Calculated properties

| crystal | case | theory | remark | result |
|---|---|---|---|---|
| amorphous InGaZnO4 bearing 6.9 OH groups per square nanometer | surface O atom (bonded to Ga and In, and to Hf of the adsorbate; 0.3 Å below the adsorbate-free surface's top heavy atom) beside the adsorbed product of the step O-Hf(NEtMe)3* + H2O → O-Hf(NEtMe)2(OH)* + HNEtMe (earlier: Hf(NEtMe)4 binds at O-H and loses NEtMe as HNEtMe), coverage 0.86 per nm² | r2SCAN ΔSCF on r2SCAN+rVV10 geometries | its lab check passed, but had no case like this; one small patch, and a learned potential made the glass; the surface is metastable, as it has a lower form; the product may have lower forms | O 1s BE (vs. E_vac of the adsorbate-free surface, one-point calibration to experiment) 534.93 eV; O 1s core-level shift with respect to the substrate line 0.38 eV; initial-state part of BE(O 1s) − BE(substrate O 1s) 0.08 eV; final-state contribution to the O 1s core-level shift relative to the substrate peak 0.30 eV |
| α-cristobalite SiO2(101) with 4.9 single silanols per nm² | surface O atom (bonded to Si, and to Zr of the adsorbate; 0.2 Å above the adsorbate-free surface's top heavy atom) beside the adsorbed product of the step O-Zr(MeCp)2(OMe)* + O3 → O-Zr(MeCp)(OMe)(MeCpO3)* (earlier: Zr(MeCp)2Me(OMe) binds at O-H and loses Me as CH4), coverage 0.61 per nm² | HSE06 ΔSCF on r2SCAN+rVV10 geometries | its lab check passed, but had no case like this; the product may have lower forms | O 1s BE (vs. E_vac of the adsorbate-free surface, one-point calibration to experiment) 536.98 eV; O 1s core-level shift with respect to the substrate line -0.97 eV |
| hydroxylated α-Al2O3(0001) slab carrying 15.3 bridging OH groups per square nanometer of surface | O atom (in C6H14O3V; bonded to V; accepting an H bond from O) of the adsorbed product of the step O-H* + VO(OiPr)3 → O-VO(OiPr)2* + iPrOH, coverage 0.73 per nm² | PBEsol ΔSCF on r2SCAN+rVV10 geometries | its lab check passed, but had no case like this; the product may have lower forms; less sure, as electrons probably drifted into a level that the hole pulls down | O 1s BE (vs. E_vac of the adsorbate-free surface, one-point calibration to experiment) 535.32 eV; O 1s core-level shift with respect to the substrate line 0.98 eV |
| hydroxyl-covered β-Ga2O3(010) slab with 5.8 terminal and 5.8 bridging OH per nm² of surface | surface O atom (bonded to H and Ga, and to Ga of the adsorbate; 0.3 Å below the adsorbate-free surface's top heavy atom) beside the adsorbed product of the step O-GaMe2* + O3 → O-GaMe(OOOMe)* (earlier: GaMe3 binds at O-H and loses Me as CH4), coverage 0.73 per nm² | PBEsol ΔSCF on r2SCAN+rVV10 geometries | its lab check passed, but had no case like this; the product may have lower forms | O 1s BE (vs. E_vac of the adsorbate-free surface, one-point calibration to experiment) 537.69 eV; O 1s core-level shift with respect to the substrate line 1.92 eV |
| hydroxylated monoclinic HfO2(-111) surface (2.3 terminal OH/nm², 2.3 bridging OH/nm²) | surface O atom (bonded to H and Hf, and to Hf of the adsorbate; accepting an H bond from O; 0.1 Å above the adsorbate-free surface's top heavy atom) beside intact adsorbed Hf(OiPr)4, coverage 0.57 per nm² | HSE06 ΔSCF on r2SCAN+rVV10 geometries | its lab check passed, but had no case like this | O 1s BE (vs. E_vac of the adsorbate-free surface, one-point calibration to experiment) 536.75 eV; O 1s core-level shift with respect to the substrate line 1.55 eV |